Simulation summary

Formula	Space group	Case	Functional	Result
KZnAs	P63mc	-	DFT-PBEsol	formation energy from the elements -0.35 eV/atom
In3Al3PAs5	P3m1	-	HSE06@PBE	calculated band gap Eg 1.13 eV
ordered In0.5Ga1.5O3	R3	under biaxial strain of +2% in the (0001) plane	GFN1-xTB (tight binding)	mean in-plane normal stress in the tension-positive convention 4.945 GPa
SrBi	Cmcm	-	DFT-r2SCAN	average volume per atom 37.3 Å^3/atom